Calculated properties

- Ge2 Si3 Ti5 in P2/m, at 4.5 GPa: WC (remark: doubtful) density of states within about 0.2 eV of the Fermi level 0.545 states/eV per atom
- As3 Ba2 Pd2 Pt2 in I-4m2, on the lattice of Ba2Pt2Pd2P3: r²SCAN+D3(BJ)-ATM (remark: doubtful) density of states within about 0.2 eV of the Fermi level 0.348 states/eV per atom
- S4 Ti1 W1 in P-6m2: HSE06+D3(BJ) density of states within about 0.2 eV of the Fermi level 0.141 states/eV per atom
- Sc4CoCu3 in P4/mmm, -3.6% biaxial strain in the (001) plane: HSE06 density of states within about 0.2 eV of the Fermi level 0.496 states/eV per atom, spin polarisation near the Fermi level -2.99 %
- F1 Hg1 in F-43m: LDA density of states within about 0.2 eV of the Fermi level 0.388 states/eV per atom, mean Fermi velocity 6.266 10⁵ m/s
- Ni1 S6 V2 in C2/m: vdW-DF2 density of states within about 0.2 eV of the Fermi level 0.616 states/eV per atom
- As1 Ru1 Ti1 in P-62m: HSE06 density of states within about 0.2 eV of the Fermi level 0.460 states/eV per atom
- 2H-TaSe2 in P63/mmc: rVV10 density of states within about 0.2 eV of the Fermi level 0.866 states/eV per atom
- Co1 Ir5 Ta2 in Amm2, +1% biaxial strain in the (001) plane: r²SCAN density of states within about 0.2 eV of the Fermi level 0.443 states/eV per atom, energy relative to the unstrained cell 5.864 meV/atom, mean in-plane stress, positive in tension 6.452 GPa
- Nb1 Pt1 Ru2 in P4/mmm: HSE06 density of states within about 0.2 eV of the Fermi level 0.430 states/eV per atom, mean Fermi velocity 7.331 10⁵ m/s
- Co7 Pd2 in P-62m: MGGAC density of states within about 0.2 eV of the Fermi level 0.820 states/eV per atom, spin polarisation near the Fermi level -69.89 %, largest spin moment on one atom 2.001 μB
- Ir1 Sr2 in I4/mcm: GGA-PBEsol density of states within about 0.2 eV of the Fermi level 0.536 states/eV per atom, energy relative to the Fm-3m structure -30.05 meV/atom, shear modulus (Hill average) 22.04 GPa, Young's modulus (Hill average) 56.85 GPa, Poisson's ratio (Hill average) 0.289, longitudinal speed of sound in a polycrystal 3.236 km/s
- Co2 Ni3 Pt2 in R-3m, -3.6% uniaxial strain along [1-100], other dimensions held: GGA-PBEsol density of states within about 0.2 eV of the Fermi level 1.211 states/eV per atom, spin polarisation near the Fermi level -71.98 %, largest spin moment on one atom 1.786 μB, energy relative to the unstrained cell 24.10 meV/atom, uniaxial stress, positive in tension -18.98 GPa
- Ge1 Zr1 in Pnma: WC density of states within about 0.2 eV of the Fermi level 0.248 states/eV per atom
- Mo3 Nb4 V2 in P-3m1, +2% biaxial strain in the (0001) plane, other dimensions held: r²SCAN density of states within about 0.2 eV of the Fermi level 1.070 states/eV per atom, mean in-plane stress, positive in tension 7.924 GPa
- Ca1 Cu2 Sn2 Y1 in P-3m1: SOGGA density of states within about 0.2 eV of the Fermi level 0.424 states/eV per atom
- Ag1 Au1 Pd2 Sn4 in P-3m1, on the lattice of Pd2AuCuSn4: LAK density of states within about 0.2 eV of the Fermi level 0.331 states/eV per atom
- Fe2 Se4 Sr1 in I4/m, +1.6% biaxial strain in the (001) plane: HSE06 density of states within about 0.2 eV of the Fermi level 0.238 states/eV per atom, spin polarisation near the Fermi level 100 %, largest spin moment on one atom 2.872 μB
- Al1 Fe2 Ti1 in P4/mmm: r²SCAN density of states within about 0.2 eV of the Fermi level 0.927 states/eV per atom, mean Fermi velocity 1.987 10⁵ m/s, spin polarisation near the Fermi level -76.39 %, largest spin moment on one atom 0.551 μB
- C3 Cr2 Mo2 in C2/m: rSCAN density of states within about 0.2 eV of the Fermi level 0.656 states/eV per atom
- Ga3Al2PSb4 in R3m, -3.6% uniaxial strain along [11-20], other dimensions held: LDA density of states within about 0.2 eV of the Fermi level 0.024 states/eV per atom
- Au2 Ba3 O1 Sr1 in C2/m, +1% uniaxial strain along [010]: TASK density of states within about 0.2 eV of the Fermi level 0.699 states/eV per atom
- Ru2NiAl2 in I4mm, +2.4% uniaxial strain along [001]: GGA-PBEsol density of states within about 0.2 eV of the Fermi level 1.129 states/eV per atom, energy relative to the unstrained cell 3.455 meV/atom, uniaxial stress, positive in tension 3.401 GPa
- Ca1 Fe1 N2 Pb1 in C2/m: GGA-PBEsol density of states within about 0.2 eV of the Fermi level 0.436 states/eV per atom, spin polarisation near the Fermi level 33.02 %, largest spin moment on one atom 1.309 μB
- SrCo4P3 in P4/mmm: HSE06 density of states within about 0.2 eV of the Fermi level 0.248 states/eV per atom
- Ga2 In2 S1 Se5 in P-3m1: PBEsol+D3 (remark: doubtful: the average over energy may be far from the value at the Fermi level itself, and can even change the other way) density of states within about 0.2 eV of the Fermi level 0.375 states/eV per atom
- Ag2CoSiTe4 in I-42m, +0.8% biaxial strain in the (001) plane: mBEEF density of states within about 0.2 eV of the Fermi level 0.191 states/eV per atom, spin polarisation near the Fermi level -87.61 %, largest spin moment on one atom 2.303 μB
- Ag1 Cu2 In1 Pd2 in P-6m2, at 8 GPa: LDA density of states within about 0.2 eV of the Fermi level 0.344 states/eV per atom
- ZrNb3CrN5 in Imm2: GGA-PBEsol density of states within about 0.2 eV of the Fermi level 0.418 states/eV per atom, spin polarisation near the Fermi level -2.47 %, largest spin moment on one atom 2.025 μB
- Co1 Ta3 in Cmcm: HSE06 (remark: doubtful: a missing or small moment may come from starting with too little spin, or none) density of states within about 0.2 eV of the Fermi level 0.859 states/eV per atom
- C11b Cr2Al, at 6 GPa: r²SCAN density of states within about 0.2 eV of the Fermi level 0.773 states/eV per atom, mean Fermi velocity 3.040 10⁵ m/s
- Al2 Co1 Ga1 in Cmcm: r²SCAN-L density of states within about 0.2 eV of the Fermi level 0.381 states/eV per atom